Simulation summary

HISS gives the (110) surface of ceria (CeO2) [Fm-3m] (9.5 Å film) (remark: doubtful: it includes the strain energy of another functional's geometry) a surface energy of 1.34 J/m². Measurements on CeO2 (Fm-3m) find a mean surface energy of 0.86 J/m² (surface enthalpy, hydrated surface, averaged over facets, calorimetry on nanoparticles).
r2SCAN gives a neutral Mg vacancy (4-fold site) in Mg2PdO4 [Imma] (56-atom cell) a mean outward shift of the defect site's first shell of neighbours of 0.101 Å and a largest shift of a host atom of 0.136 Å.
optB88-vdW predicts that a (001)-oriented surface of orthorhombic Al2GaPAs2 [Immm, #71] (5.7 Å thick) has a calculated band gap of 0.00 eV.
mBEEF gives orthorhombic ZrSc2O [Cmmm, #65] a density of states within about 0.4 eV of the Fermi level of 0.824 states/eV per atom.